r2SCAN meta-GGA predicts that an O atom (bonded to 2 In and 1 Ga; 3.22 Å from the defect) at interstitial H (charge +1; as a hydroxyl; nearest metals Zn at 2.2 Å, In at 2.5 Å, In at 2.6 Å, Ga at 2.6 Å and In at 2.7 Å) in amorphous InGaZnO4 (remark: such values missed their lab check; a learned potential made the glass) has a ¹⁷O quadrupole coupling C_Q (eQV_zz/h) of 4.40 MHz and a quadrupole asymmetry parameter η of 0.70.
LAK on r²SCAN geometries gives an O atom (bonded to 2 In and 1 Ga at 1.88 to 2.19 Å) in amorphous indium gallium zinc oxide with an atomic ratio of In:Ga:Zn = 3:1:1 (defect-free, quenched sample 3) (remark: such values missed their lab check; a learned potential made the glass; the sign means little, as η is near 1) a ¹⁷O quadrupole coupling C_Q (eQV_zz/h) of -2.99 MHz.
HSE06 on r²SCAN geometries predicts that an O atom (bonded to 1 In, 1 Ga and 2 Zn; 2.65 Å from the defect) at interstitial H (charge -1; as H on metal; nearest metals Ga at 1.6 Å, Zn at 2.0 Å, Ga at 2.6 Å, Ga at 2.9 Å and Ga at 3.0 Å) in amorphous indium gallium zinc oxide with an atomic ratio of In:Ga:Zn = 1:3:2 (remark: such values missed their lab check; a learned potential made the glass; usually not the lowest form at this charge) has a ¹⁷O quadrupole coupling C_Q (eQV_zz/h) of -3.33 MHz.
HSE06 on r²SCAN geometries gives an O atom (bonded to 3 In and 1 Zn; 3.30 Å from the defect) at interstitial H (charge +1; as a hydroxyl; nearest metals In at 2.6 Å, In at 2.7 Å, In at 2.8 Å, Ga at 2.8 Å and In at 2.9 Å) in amorphous In-Ga-Zn oxide (In:Ga:Zn = 3:1:2) (remark: such values missed their lab check; a learned potential made the glass) a ¹⁷O quadrupole coupling C_Q (eQV_zz/h) of -1.08 MHz.
r²SCAN with semicore states gives an O atom (bonded to 2 In and 2 Zn at 2.00 to 2.27 Å) in amorphous indium gallium zinc oxide with an atomic ratio of In:Ga:Zn = 1:3:6 (defect-free, quenched sample 2) (remark: such values missed their lab check; a learned potential made the glass; the sign means little, as η is near 1) a ¹⁷O quadrupole coupling C_Q (eQV_zz/h) of -1.93 MHz.
LAK on r²SCAN geometries gives an O atom (bonded to 1 In and 3 Zn; 2.93 Å from the defect) (the higher in coupling of 2 such) at an O vacancy holding one H (charge -1; as H on metal; the missing O was bonded to 1 In and 3 Zn; nearest metals In at 1.9 Å, Zn at 1.9 Å, Zn at 2.3 Å, Zn at 2.4 Å and Zn at 3.6 Å) in amorphous oxide of In and Zn in the atomic ratio 1:2 (remark: such values missed their lab check; a learned potential made the glass; it may ionize in a larger cell; metals trap two of the electrons, and in HSE06 such forms are almost never as stable as charge +1) a ¹⁷O quadrupole coupling C_Q (eQV_zz/h) of 2.24 MHz.
LAK on r²SCAN geometries predicts that an O atom (bonded to 2 In and 1 Ga; to 3 In and 1 Ga without the defect; 3.36 Å from the defect) at interstitial H (charge -1; as a hydroxyl; nearest metals Zn at 2.5 Å, In at 2.7 Å, In at 2.7 Å, In at 2.9 Å and Ga at 3.1 Å) in amorphous indium gallium zinc oxide with an atomic ratio of In:Ga:Zn = 4:2:3 (remark: such values missed their lab check; a learned potential made the glass; it may ionize in a larger cell; metals trap two of the electrons, and in HSE06 such forms are almost never as stable as charge +1; the sign means little, as η is near 1) has a ¹⁷O quadrupole coupling C_Q (eQV_zz/h) of -3.80 MHz.
HSE06 on r²SCAN geometries predicts that an O atom (bonded to 3 In and 1 Ga; 3.60 Å from the defect) at an O vacancy (charge +2; the missing O was bonded to 4 In; nearest metals In at 2.3 Å, In at 2.3 Å, In at 2.5 Å, In at 2.6 Å and Ga at 3.7 Å) in amorphous indium gallium zinc oxide with an atomic ratio of In:Ga:Zn = 4:1:1 (remark: such values missed their lab check; a learned potential made the glass) has a ¹⁷O quadrupole coupling C_Q (eQV_zz/h) of 3.08 MHz.
HSE06 on r²SCAN geometries predicts that an O atom (bonded to 2 In and 1 Ga; 3.26 Å from the defect) at interstitial H (charge +1; as a hydroxyl; nearest metals Zn at 2.4 Å, In at 2.6 Å, Ga at 2.6 Å, In at 2.8 Å and In at 3.1 Å) in amorphous indium gallium zinc oxide with an atomic ratio of In:Ga:Zn = 5:1:3 (remark: such values missed their lab check; a learned potential made the glass) has a ¹⁷O quadrupole coupling C_Q (eQV_zz/h) of 4.53 MHz.
HSE06 on r²SCAN geometries predicts that an O atom (bonded to 1 In and 3 Zn; 2.73 Å from the defect) (the higher in coupling of 2 such) at an O vacancy holding two H (charge 0; as two H on metals; the missing O was bonded to 2 In and 2 Zn; nearest metals Zn at 1.9 Å, Zn at 2.3 Å, In at 2.4 Å, In at 2.6 Å and Zn at 2.7 Å) in amorphous oxide of In and Zn in the atomic ratio 1:3 (remark: such values missed their lab check; a learned potential made the glass; includes a lasting rearrangement of the glass) has a ¹⁷O quadrupole coupling C_Q (eQV_zz/h) of 1.28 MHz.
r2SCAN meta-GGA gives an O atom (bonded to 4 In; 3.93 Å from the defect) at interstitial H (charge +1; as a hydroxyl; nearest metals In at 2.4 Å, In at 2.5 Å, Ga at 2.6 Å, In at 2.8 Å and In at 3.0 Å) in amorphous In-Ga-Zn oxide (In:Ga:Zn = 2:1:1) (remark: such values missed their lab check; a learned potential made the glass; the sign means little, as η is near 1) a ¹⁷O quadrupole coupling C_Q (eQV_zz/h) of 1.91 MHz and a quadrupole asymmetry parameter η of 0.93.
r2SCAN meta-GGA predicts that an O atom (bonded to 1 Ga and 2 Zn; 3.90 Å from the defect) at an O vacancy (charge 0; the missing O was bonded to 2 Ga and 1 Zn; nearest metals Ga at 1.6 Å, Ga at 1.6 Å, Zn at 2.9 Å, Zn at 3.4 Å and Zn at 3.4 Å) in amorphous oxide of Ga and Zn in the atomic ratio 1:2 (remark: such values missed their lab check; a learned potential made the glass; includes a lasting rearrangement of the glass) has a ¹⁷O quadrupole coupling C_Q (eQV_zz/h) of 4.98 MHz and a quadrupole asymmetry parameter η of 0.05.
LAK on r²SCAN geometries predicts that an O atom (bonded to 2 In and 1 Zn; 2.36 Å from the defect) at interstitial H (charge +1; as a hydroxyl; nearest metals In at 2.3 Å, Zn at 2.5 Å, In at 2.6 Å, Zn at 3.0 Å and In at 3.1 Å) in amorphous indium gallium zinc oxide with an atomic ratio of In:Ga:Zn = 2:1:3 (remark: such values missed their lab check; a learned potential made the glass) has a ¹⁷O quadrupole coupling C_Q (eQV_zz/h) of 4.34 MHz.
LAK on r²SCAN geometries predicts that an O atom (bonded to 2 In and 1 Zn; 3.75 Å from the defect) at interstitial H (charge -1; as H on metal; nearest metals In at 1.9 Å, In at 2.0 Å, In at 2.2 Å, Zn at 2.9 Å and In at 3.5 Å) in amorphous indium gallium zinc oxide with an atomic ratio of In:Ga:Zn = 5:1:6 (remark: such values missed their lab check; a learned potential made the glass; usually not the lowest form at this charge; includes a lasting rearrangement of the glass) has a ¹⁷O quadrupole coupling C_Q (eQV_zz/h) of 2.47 MHz.
HSE06 on r²SCAN geometries gives an O atom (bonded to 1 Ga and 3 Zn; 3.34 Å from the defect) at an O vacancy (charge 0; the missing O was bonded to 3 Ga; nearest metals Ga at 1.5 Å, Ga at 1.7 Å, Ga at 2.3 Å, Ga at 3.1 Å and Zn at 3.1 Å) in amorphous indium gallium zinc oxide with an atomic ratio of In:Ga:Zn = 1:4:1 (remark: such values missed their lab check; a learned potential made the glass; the sign means little, as η is near 1) a ¹⁷O quadrupole coupling C_Q (eQV_zz/h) of -3.09 MHz.
HSE06 on r²SCAN geometries predicts that an O atom (bonded to 2 In and 1 Ga at 1.85 to 2.16 Å) in amorphous indium gallium zinc oxide with an atomic ratio of In:Ga:Zn = 2:2:1 (defect-free, quenched sample 2) (remark: such values missed their lab check; a learned potential made the glass) has a ¹⁷O quadrupole coupling C_Q (eQV_zz/h) of 4.78 MHz.